Calculated properties

| crystal | symmetry | case | functional | remark | result |
|---|---|---|---|---|---|
| one additional Ir atom in an amorphous SiO2 network carrying one OH group per six Si atoms | - | charge -1, Fermi level at mid-gap, mean over cells' lowest sites | PBEsol on r²SCAN geometries | not checked against measurements; the glass is a bond-switching model | solution energy referenced to bulk Ir 4.95 eV; dissolution energy with respect to a free Ir atom -3.42 eV |
| orthorhombic molybdenum mononitride | Pnma, no. 62 | Pd_N | optB86b-vdW on r²SCAN geometries | not checked against measurements; the perfect host can distort, which makes this less sure | heat of solution of palladium (references: bulk Pd, N2) 5.84 eV |
| cubic zirconium mononitride | Fm-3m, no. 225 | S bound to the Zr vacancy, S next to 1 N, including the vacancy's formation, S taken from H2S with release of H2, removed Zr referred to the pure element | r²SCAN+rVV10 on rescaled r²SCAN geometries | not checked against measurements | solution energy E_sol excluding zero-point energy 5.94 eV; solution energy including r2SCAN zero-point energy 5.86 eV |
| cubic purple gold | Fm-3m, no. 225 | Mn_Au | RPBE on r²SCAN geometries | not checked against measurements | dissolution energy of Mn with elemental bulk Mn and Au as reference states 1.71 eV |
| tetragonal tungsten disilicide | I4/mmm, no. 139 | Zr_W | r²SCAN | not checked against measurements; may not be converged with the cell's size | dissolution energy of Zr with elemental bulk Zr and W as reference states 0.58 eV |
| orthorhombic titanium disilicide | Cmcm, no. 63 | Os_Si, the lowest of the inequivalent sites, rich limits set by the pure elements or spontaneous vacancies, ignoring other compounds | optB86b-vdW on r²SCAN geometries | not checked against measurements | solution energy of Os under Ti-rich conditions, relative to bulk Os -0.23 eV; solution energy of Os under Si-rich conditions, relative to bulk Os 0.62 eV |
| TaN | P-62m | interstitial Ag | r²SCAN | not checked against measurements; may not be converged with the cell's size; it pushes an atom of N off its site | solution energy of Ag relative to bulk Ag 10.40 eV |
| RuSi | Pm-3m | Al on Si's site, rich limits set by the pure elements or spontaneous vacancies, ignoring other compounds | RPBE on r²SCAN geometries | not checked against measurements | solution energy of Al under Ru-rich conditions, relative to bulk Al -1.10 eV; solution energy of Al under Si-rich conditions, relative to bulk Al -0.63 eV |
| RhAl | Pm-3m | Li on Al's site, rich limits set by the pure elements or spontaneous vacancies, ignoring other compounds | PBEsol on r²SCAN geometries | not checked against measurements; may not be converged with the cell's size | solution energy of Li under Rh-rich conditions, relative to bulk Li -1.63 eV; solution energy of Li under Al-rich conditions, relative to bulk Li 0.30 eV |
| orthorhombic zirconium disilicide | Cmcm, no. 63 | B bound to the Si vacancy, the lowest of the inequivalent Si sites, B next to 2 Si, including the vacancy's formation, B taken from B2H6 with release of H2, removed Si referred to the pure element | RPBE on rescaled r²SCAN geometries | not checked against measurements | solution energy E_sol excluding zero-point energy 0.53 eV; solution energy including r2SCAN zero-point energy 0.17 eV |
| interstitially incorporated Ir in amorphous Hf2Si2O5N2 | - | charge 0, mean over cells' lowest sites | r²SCAN+rVV10 on r²SCAN geometries | not checked against measurements; a learned potential made the glass | solution energy referenced to bulk Ir 2.70 eV; dissolution energy with respect to a free Ir atom -4.88 eV |
| non-crystalline Ta2O5 | - | one triplet O2 molecule, at one cell's lowest site, centred 2.51 Å from the nearest atom of the undisturbed glass, closest contact O to O 2.62 Å | PBE0-D3(BJ) on r²SCAN+rVV10 geometries | not checked against measurements; a learned potential made the glass; the search can miss sites where the gas takes an electron or reacts | insertion energy (from the gas phase, negative when bound) 0.20 eV |
| hexagonal niobium diboride | P6/mmm, no. 191 | Mo_i | r²SCAN | not checked against measurements; the ideal crystal is unstable in this method; it pushes an atom of B off its site | solution energy of Mo relative to bulk Mo 9.65 eV |
| amorphous CaMgSi2O6 | - | one H2 molecule, at one cell's lowest site, centred 2.13 Å from the nearest atom of the undisturbed glass, closest contact H to O 2.17 Å | r²SCAN+rVV10 | not checked against measurements; a learned potential made the glass; bonds of the glass change | insertion energy (from the gas phase, negative when bound) 0.00 eV; E_sol(with ZPE) − E_sol(without ZPE) 0.15 eV |
| one additional Rh atom in an amorphous SiOₓ network with x = 1.75 | - | charge 0, mean over cells' lowest sites | PBEsol on r²SCAN geometries | not checked against measurements; the glass is a bond-switching model | solution energy referenced to bulk Rh 2.55 eV; dissolution energy with respect to a free Rh atom -4.13 eV |
| cubic hafnium monocarbide | Fm-3m, no. 225 | Cl bound to the C vacancy, Cl next to 6 Hf, including the vacancy's formation, Cl taken from Cl2 gas, removed C referred to the pure element | r²SCAN+rVV10 on rescaled r²SCAN geometries | not checked against measurements | solution energy E_sol excluding zero-point energy 0.16 eV; solution energy including r2SCAN zero-point energy 0.20 eV |